Calculated properties

[SevenNet-0+D3(BJ) (machine-learned potential)] WMoSe2Te2 (space group P-6m2): frequency of the lowest Γ-point optical mode (negative values denote imaginary frequencies) = 17.55 cm^-1